BLYP predicts that tetragonal Ru$_{3}$Sc$_{4}$Si in P4/mmm (remark: doubtful: it includes the strain energy of another functional's geometry) has a ΔE$_{f}$ of -0.63 eV atom⁻¹.
rev-vdW-DF2 gives tetragonal GaZrSe(100) surface in P4/nmm (film thickness 9.1 Å) a DOS within ~0.2 eV of E$_{F}$ of 0.672 states/eV per atom.
DFT-PBEsol predicts that trigonal SnInYBr$_{6}$(11$\bar{2}$0) surface in P312 (film thickness 14.8 Å) has a specific surface energy of 0.18 J/m2.
DFT-PBEsol predicts that a neutral V$_{O}$ center in rhombohedral LuKO$_{2}$ in R$\bar{3}$m (28-atom supercell) has a calculated largest eigenvalue gap in the neighborhood of the Fermi level of 2.380 eV and a calculated highest occupied to lowest unoccupied eigenvalue gap of 0.824 eV.
DFT-PBEsol predicts that cubic IrZrScMg(110) surface in F$\bar{4}$3m (film thickness 18.8 Å) (remark: doubtful: the cells may differ in a second way, such as a distortion that only some of them made, so their differences needn't come from the stated change) has an E$_{vac}$ − E$_{F}$ of 3.10 eV.
r2SCAN+rVV10 gives a Nb$_{W}$ center (site 3 of 3) in orthorhombic MoW$_{3}$S$_{2}$Te$_{6}$ in Pmm2 (substituted fraction x = 1/6) a unit-cell parameter a of 3.449 Å, a lattice parameter b of 14.04 Å, a lattice constant c of 5.991 Å, a mean distance between the dopant and its 6 nearest neighbours of 2.769 Å and a change in average atomic volume of 1.203 %.
DFT-r2SCAN gives a neutral B$_{i}$ center in rhombohedral Ni$_{3}$Mg$_{2}$B in R$\bar{3}$m (24-atom supercell) a maximum change in position of a host atom of 0.797 Å.
DFT-HSE06 gives a neutral Pd$_{Cu}$ center in orthorhombic CuPdSc in Cmcm (36-atom cell, chemical potentials of the pure elements) (remark: doubtful: it includes the strain energy of another functional's geometry) an energy of formation of -0.91 eV.
DFT-r2SCAN predicts that a Ti$_{In}$ center in indium monoantimonide-I (substituted fraction x = 1/16) has a total spin moment per cell of 1 μ_B and a largest single-site spin moment (m$_{max}$) of 0.957 μ_B.
SOGGA gives a neutral Al-on-Cd antisite in Cd4Al6O12Te in I-43m (46-atom cell, from the pure elements) (remark: doubtful: it includes the strain energy of another functional's geometry) an energy of formation of -1.17 eV.
PBEsol+DMFT predicts that a Pb$_{Ag}$ center in orthorhombic TiMnAgS$_{4}$ in Imma (substituted fraction x = 1/4) has a maximum long-time d-shell magnetic moment in the paramagnetic phase of 3.973 μ_B and a largest instantaneous d-electron local moment of 4.090 μ_B.
PET-MAD-S 1.6 (machine-learned potential) predicts that orthorhombic PbSnGe$_{5}$Se$_{5}$Te$_{2}$ in Imm2 has a mean atomic volume of 26.6 Å³/atom.
DFT-HSE06 gives a Lu$_{Mo}$ center in Cr3Si-type SnMo$_{3}$ (substituted fraction x = 1/24) a substitution energy of 0.19 eV.
rVV10 gives ZrSnS4 in P21/m a bulk modulus B$_{0}$ of 36 GPa.
r2SCAN+D3(BJ) gives a Ge$_{Ga}$ center in rhombohedral GaPt$_{3}$O$_{8}$ in R$\bar{3}$m (substituted fraction x = 1/4) a DOS within ~0.4 eV of E$_{F}$ of 0.555 states/eV per atom.
rev-vdW-DF2 predicts that a Mn$_{Ru}$ center in tetragonal IrRuLaB$_{2}$ in I$\bar{4}$m2 (20% Mn-doped) has a DOS within ~0.4 eV of E$_{F}$ of 0.483 states/eV per atom.